HSE06 predicts that a neutral Si-site vacancy (VSi) (site 2 of 5) in Zr2Ti6Si7Ge [Cm] (32-atom supercell) has a near-Fermi-level density of states (DOS, window half-width ≈ 0.4 eV) of 0.392 states/eV per atom.

LDA gives neutral antisite Te on the In sublattice (TeIn) in InBi2Te4 (indium bismuth telluride) [R-3m] (28-atom supercell) a near-Fermi-level density of states (DOS, window half-width ≈ 0.4 eV) of 0.361 states/eV per atom.

HISS predicts that a neutral interstitial H atom (H_i) in SrPdP (strontium palladium phosphide) [P-6m2] (24-atom supercell) (remark: doubtful) has a near-Fermi-level density of states (DOS, window half-width ≈ 0.4 eV) of 0.230 states/eV per atom.

r2SCAN gives Cd on the Ni site (CdNi) in dinickel boride [I4/mcm] (substituted fraction x = 1/16) a near-Fermi-level density of states (DOS, window half-width ≈ 0.4 eV) of 0.566 states/eV per atom.

r2SCAN gives Si on the Ga site (SiGa) in Y2Cu4GaAl3 intermetallic [P-4m2] (substituted fraction x = 1/4) a near-Fermi-level density of states (DOS, window half-width ≈ 0.4 eV) of 0.435 states/eV per atom.

r2SCAN gives ZrPtGe (zirconium platinum germanide) [P63mc] a near-Fermi-level density of states (DOS, window half-width ≈ 0.4 eV) of 0.241 states/eV per atom.

optB88-vdW gives Nb3Se4 (niobium selenide) [P63/m] a near-Fermi-level density of states (DOS, window half-width ≈ 0.4 eV) of 0.464 states/eV per atom.

LDA gives N on the C site (NC) (site 2 of 2) in Ti4C3S [P63/mmc] (x_N = 16.7%) a near-Fermi-level density of states (DOS, window half-width ≈ 0.4 eV) of 0.364 states/eV per atom.

LDA gives O on the C site (OC) (5-fold site) in Ti2Al2Hf2C5 (titanium aluminum hafnium carbide) [R-3m] (substituted fraction x = 1/15) a near-Fermi-level density of states (DOS, window half-width ≈ 0.4 eV) of 0.345 states/eV per atom.

PBEsol gives neutral antisite Ti on the Ta sublattice (TiTa) in Sr2TiTaO6 (strontium titanium tantalum oxide) [Fm-3m] (40-atom supercell) a near-Fermi-level density of states (DOS, window half-width ≈ 0.4 eV) of 0.184 states/eV per atom.

PBEsol predicts that N on the O site (NO) in Ag2NiO2 (silver nickel oxide) [R-3m] (x_N = 7.14%) has a near-Fermi-level density of states (DOS, window half-width ≈ 0.4 eV) of 0.474 states/eV per atom and a maximum local spin moment of 0.344 μ_B.

HSE06 gives a neutral N vacancy (next to 1 Hf and 5 Ti) in HfTi4C2N3 [C2/m] (30-atom cell) a near-Fermi-level density of states (DOS, window half-width ≈ 0.4 eV) of 0.257 states/eV per atom.

r2SCAN+SOC predicts that a neutral He interstitial in HfTi2N4 [Cmcm] (42-atom cell) has a near-Fermi-level density of states (DOS, window half-width ≈ 0.4 eV) of 0.073 states/eV per atom.

HSE06 gives neutral antisite Si on the Co sublattice (SiCo) in LaIrCoSi2 (lanthanum iridium cobalt silicide) [I-4m2] (25-atom supercell) a near-Fermi-level density of states (DOS, window half-width ≈ 0.4 eV) of 0.303 states/eV per atom.

rMS-RPBEl gives In5SnSe6 (indium tin selenide) [P-1] (dopants on nearby sites) a near-Fermi-level density of states (DOS, window half-width ≈ 0.4 eV) of 0.097 states/eV per atom.

TASK gives PrNi5 intermetallic [P6/mmm] a near-Fermi-level density of states (DOS, window half-width ≈ 0.4 eV) of 1.178 states/eV per atom, a spin polarisation of the electronic states near the Fermi level of 75.26 % and a maximum local spin moment of 1.952 μ_B.